- Cr(N2H5)2(SO4)2 (P-1): r2SCAN+rVV10 electron m* at 20° relative to the c axis 3.6 mₑ, electron effective mass m_e* at 17° to [1−11] 9.1 mₑ
- Sr2Au2Al (C2/m): r2SCAN Re(ε) at 633 nm -8.8, ε_2 at 633 nm 13
- Ti2SnC MAX phase (P63/mmc): HSE06 computed E_g 0.00 eV
- Rb2SnI2Br4 (I4/m): HSE06 computed min. direct gap 1.89 eV, computed E_gap with SO coupling 1.70 eV, computed minimum vertical band gap in the presence of SOC 1.70 eV
- MgAgZnAl (F-43m): r2SCAN (remark: elastically unstable) elastic stiffness constant C11 76.0 GPa, elastic stiffness constant C12 82.7 GPa, elastic stiffness constant C44 34.9 GPa
- CsLaHgI6 (C2): r2SCAN+rVV10 VBM-referenced center of mass of the occupied Hg 5d partial DOS -6.00 eV, occupation n_5p per I atom 5.4, VBM-referenced center of mass of the occupied I 5p partial DOS -1.10 eV
- C6H7Cl2N (P-1): r2SCAN+rVV10 modulus of rigidity 7.4 GPa, modulus of elasticity 19.5 GPa, Poisson's ratio ν 0.31, density 1.63 g/cm^3, bulk modulus 15.7 GPa, universal anisotropy 3.5
- Ca4GaSnN2 (Amm2): r2SCAN gallium electric field gradient (V_zz) 5.57 ×10²¹ V/m², Ga quadrupolar asymmetry parameter η_Q 0.30, Ga quadrupolar coupling magnitude 23.0 MHz, highest-frequency Ga NQR line 11.7 MHz, tin electric field gradient (V_zz) 17.1 ×10²¹ V/m², Sn quadrupolar asymmetry parameter η_Q 0.07
- Cs4KLiGa2F12 (R-3m): r2SCAN+SOC spin-splitting energy ΔE (VB) 0.00 meV, k-linear spin-splitting coefficient of the valence band 0.00 eV Å, spin splitting Δ_CB 0.00 meV, linear spin-splitting coefficient of the conduction band 0.00 eV Å
- Ba3PaO6 (R-3): r2SCAN magnetisation μ_0M 0.056 T, degree of spin polarisation at the Fermi energy -100 %
- KMnAs (P4/nmm): HSE06 computed min. direct gap 1.87 eV
- Rb4GaBr7 (C2): r2SCAN+rVV10 enthalpy of formation -1.61 eV/atom
- Pb3Po2I2 (C2/m): r2SCAN+rVV10 V/N 39.5 Å^3/atom
- Y3NiGa5 (P-62m): r2SCAN occupation n_4d per Y atom 2.1, centre of gravity of the occupied Y 4d states with respect to the Fermi energy -2.37 eV, occupation n_3d per Ni atom 8.8, centre of gravity of the occupied Ni 3d states with respect to the Fermi energy -2.11 eV, occupation n_4s per Ga atom 1.0, centre of gravity of the occupied Ga 4s states with respect to the Fermi energy -6.80 eV
- Ba3CdRuO6 (R-3c): r2SCAN enthalpy of formation -2.23 eV/atom
- Hf2MoC3 (P-3m1): r2SCAN elastic stiffness constant C11 547 GPa, elastic stiffness constant C12 142 GPa, elastic stiffness constant C13 150 GPa, elastic stiffness constant C33 545 GPa, elastic stiffness constant C44 221 GPa, elastic stiffness constant C14 23.6 GPa